DFT results

When Zn2Be2SeS3 (Pmn21) (carriers: holes) is calculated with HSE06, the smallest principal hole effective mass (HSE06) is 0.31 m0, the m_h* in the heaviest direction (HSE06) is 1.86 m0, the assured DOS mass m_d* for holes from HSE06 is 0.90 m0, the valence band complexity factor N_v*K* from HSE06 is 1.5, the assured valence-band Fermi surface complexity factor N_v*K* from HSE06 is 1.5 and the minimum same-k energy spacing between the topmost valence band and the next near the valence band maximum in HSE06 is 0.22 eV.
We ran HSE06 on Ga3AlN4 (Cmc21) (carriers: holes) and found that its smallest principal hole effective mass (HSE06) is 1.35 m0, its m_h* in the heaviest direction (HSE06) is 1.96 m0, its assured DOS mass m_d* for holes from HSE06 is 2.08 m0, its valence band complexity factor N_v*K* from HSE06 is 1.5, its assured valence-band Fermi surface complexity factor N_v*K* from HSE06 is 1.5 and its minimum same-k energy spacing between the topmost valence band and the next near the valence band maximum in HSE06 is 0.00 eV.
We ran HSE06 on ZnAl2Te4 (Pmn21) (carriers: holes) and found that its smallest principal hole effective mass (HSE06) is 0.28 m0, its m_h* in the heaviest direction (HSE06) is 1.02 m0, its assured DOS mass m_d* for holes from HSE06 is 0.54 m0, its valence band complexity factor N_v*K* from HSE06 is 1.0, its assured valence-band Fermi surface complexity factor N_v*K* from HSE06 is 1.0 and its minimum same-k energy spacing between the topmost valence band and the next near the valence band maximum in HSE06 is 0.10 eV.
When Al₄Sb₂Te₂Se (Cmc2₁) (carriers: holes) is calculated with HSE06, the smallest principal hole effective mass (HSE06) is 0.71 m0, the m_h* in the heaviest direction (HSE06) is 0.89 m0, the assured DOS mass m_d* for holes from HSE06 is 0.80 m0, the valence band complexity factor N_v*K* from HSE06 is 1.0, the assured valence-band Fermi surface complexity factor N_v*K* from HSE06 is 1.0 and the minimum same-k energy spacing between the topmost valence band and the next near the valence band maximum in HSE06 is 0.01 eV.
We ran HSE06 on InSe (Pnnm) (carriers: holes) and found that its smallest principal hole effective mass (HSE06) is 0.34 m0, its m_h* in the heaviest direction (HSE06) is 0.98 m0, its assured DOS mass m_d* for holes from HSE06 is 0.99 m0, its valence band complexity factor N_v*K* from HSE06 is 2.3, its assured valence-band Fermi surface complexity factor N_v*K* from HSE06 is 2.3 and its minimum same-k energy spacing between the topmost valence band and the next near the valence band maximum in HSE06 is 0.55 eV.
We ran HSE06 on La₃Cu₃Sb₄ (I4̄3d) (carriers: holes) and found that its smallest principal hole effective mass (HSE06) is 0.59 m0, its m_h* in the heaviest direction (HSE06) is 0.59 m0, its assured DOS mass m_d* for holes from HSE06 is 1.49 m0, its valence band complexity factor N_v*K* from HSE06 is 4.0, its assured valence-band Fermi surface complexity factor N_v*K* from HSE06 is 4.0 and its minimum same-k energy spacing between the topmost valence band and the next near the valence band maximum in HSE06 is 0.00 eV.
When alpha′-Ga₂S₃ (Cc) (carriers: holes) is calculated with HSE06, the smallest principal hole effective mass (HSE06) is 0.50 m0, the m_h* in the heaviest direction (HSE06) is 6.40 m0, the assured DOS mass m_d* for holes from HSE06 is 1.84 m0, the valence band complexity factor N_v*K* from HSE06 is 2.4, the assured valence-band Fermi surface complexity factor N_v*K* from HSE06 is 2.2 and the minimum same-k energy spacing between the topmost valence band and the next near the valence band maximum in HSE06 is 0.17 eV.
We ran HSE06 on CdBeTe2 (Pna21) (carriers: holes) and found that its smallest principal hole effective mass (HSE06) is 0.33 m0, its m_h* in the heaviest direction (HSE06) is 1.00 m0, its assured DOS mass m_d* for holes from HSE06 is 0.45 m0, its valence band complexity factor N_v*K* from HSE06 is 0.9, its assured valence-band Fermi surface complexity factor N_v*K* from HSE06 is 0.9 and its minimum same-k energy spacing between the topmost valence band and the next near the valence band maximum in HSE06 is 0.06 eV.
When CdAl₂Te₄ (Pmn2₁) (carriers: holes) is calculated with HSE06, the smallest principal hole effective mass (HSE06) is 0.23 m0, the m_h* in the heaviest direction (HSE06) is 1.15 m0, the assured DOS mass m_d* for holes from HSE06 is 0.52 m0, the valence band complexity factor N_v*K* from HSE06 is 1.1, the assured valence-band Fermi surface complexity factor N_v*K* from HSE06 is 1.1 and the minimum same-k energy spacing between the topmost valence band and the next near the valence band maximum in HSE06 is 0.24 eV.
We ran HSE06 on MgBe₃TeSe₃ (Pmn2₁) (carriers: holes) and found that its smallest principal hole effective mass (HSE06) is 0.41 m0, its m_h* in the heaviest direction (HSE06) is 1.21 m0, its assured DOS mass m_d* for holes from HSE06 is 0.58 m0, its valence band complexity factor N_v*K* from HSE06 is 0.9, its assured valence-band Fermi surface complexity factor N_v*K* from HSE06 is 0.9 and its minimum same-k energy spacing between the topmost valence band and the next near the valence band maximum in HSE06 is 0.11 eV.
When Mg₂ZnBeTe₄ (Pmn2₁) (carriers: holes) is calculated with HSE06, the smallest principal hole effective mass (HSE06) is 0.33 m0, the m_h* in the heaviest direction (HSE06) is 1.13 m0, the assured DOS mass m_d* for holes from HSE06 is 0.58 m0, the valence band complexity factor N_v*K* from HSE06 is 1.0, the assured valence-band Fermi surface complexity factor N_v*K* from HSE06 is 1.0 and the minimum same-k energy spacing between the topmost valence band and the next near the valence band maximum in HSE06 is 0.05 eV.
We ran HSE06 on Ga₃AsS₃ (P222₁) (carriers: holes) and found that its smallest principal hole effective mass (HSE06) is 0.56 m0, its m_h* in the heaviest direction (HSE06) is 1.17 m0, its assured DOS mass m_d* for holes from HSE06 is 0.76 m0, its valence band complexity factor N_v*K* from HSE06 is 0.9, its assured valence-band Fermi surface complexity factor N_v*K* from HSE06 is 0.9 and its minimum same-k energy spacing between the topmost valence band and the next near the valence band maximum in HSE06 is 0.03 eV.
When SrAg₂GeS₄ (I222) (carriers: holes) is calculated with HSE06, the smallest principal hole effective mass (HSE06) is 0.33 m0, the m_h* in the heaviest direction (HSE06) is 0.82 m0, the assured DOS mass m_d* for holes from HSE06 is 0.46 m0, the valence band complexity factor N_v*K* from HSE06 is 1.1, the assured valence-band Fermi surface complexity factor N_v*K* from HSE06 is 1.1 and the minimum same-k energy spacing between the topmost valence band and the next near the valence band maximum in HSE06 is 1.82 eV.
We ran HSE06 on Hf₂N₂Te (Immm) (carriers: holes) and found that its smallest principal hole effective mass (HSE06) is 0.31 m0, its m_h* in the heaviest direction (HSE06) is 29.36 m0, its assured DOS mass m_d* for holes from HSE06 is 1.28 m0, its valence band complexity factor N_v*K* from HSE06 is 5.7, its assured valence-band Fermi surface complexity factor N_v*K* from HSE06 is 3.7 and its minimum same-k energy spacing between the topmost valence band and the next near the valence band maximum in HSE06 is 0.85 eV.
We ran HSE06 on CuAl₃P₂Se₂ (Pmc2₁) (carriers: holes) and found that its smallest principal hole effective mass (HSE06) is 0.36 m0, its m_h* in the heaviest direction (HSE06) is 26.16 m0, its assured DOS mass m_d* for holes from HSE06 is 1.38 m0, its valence band complexity factor N_v*K* from HSE06 is 2.1, its assured valence-band Fermi surface complexity factor N_v*K* from HSE06 is 2.1 and its minimum same-k energy spacing between the topmost valence band and the next near the valence band maximum in HSE06 is 0.24 eV.
We ran HSE06 on Ag₂Al₆AsP₃S₄ (Pm) (carriers: holes) and found that its smallest principal hole effective mass (HSE06) is 0.22 m0, its m_h* in the heaviest direction (HSE06) is 5.82 m0, its assured DOS mass m_d* for holes from HSE06 is 0.96 m0, its valence band complexity factor N_v*K* from HSE06 is 2.3, its assured valence-band Fermi surface complexity factor N_v*K* from HSE06 is 2.3 and its minimum same-k energy spacing between the topmost valence band and the next near the valence band maximum in HSE06 is 0.15 eV.